DFT results

Q: What does GGA-PBEsol give for O6Pb2TiZr (Fm-3m)?
A: The calculated direct band gap is 2.425 eV.

Task: estimate the GGA-PBE result for Co2O4PdPt (C2/m).
Answer: shortest Pt–X distance (X in the first shell) 2.004 angstrom and maximum first-shell bond length around platinum 2.004 angstrom

Q: What does GGA-PBE give for YHf2V (Pmm2)?
A: The enthalpy of formation is 0.31 eV per atom.

Q: What does GFN1-xTB (tight binding) give for As3Ga5InP3 (Pm) (uniaxial [100] strain of -4.5%)?
A: The ΔE vs. the undeformed cell is 12.85 meV/atom and the σ (uniaxial, tension positive) is -3.882 GPa.

Task: estimate the GGA-PBEsol result for O8Si3Sn (P2/m) (uniaxial [001] strain of -1.5%).
Answer: length of lattice vector a 4.342 angstrom, unit-cell parameter b 2.824 angstrom, lattice parameter c 8.643 angstrom, crystallographic density Dx 5.185 g/cm³, average distance from each atom to its closest neighbor 1.805 angstrom and shortest Sn–X distance (X in the first shell) 1.987 angstrom

Q: What does GGA-PBE give for La2Fe15Co2 (R-3m)?
A: The length of lattice vector a is 8.564 angstrom and the lattice parameter c is 12.61 angstrom.

Task: estimate the GGA-PBEsol result for Hf2VTiO8 (Pmm2).
Answer: maximum local spin moment 0.823 μ_B

Task: estimate the GGA-PBE result for a sheet of SnGeRhVTe6.
Answer: maximum local spin moment 1.786 μ_B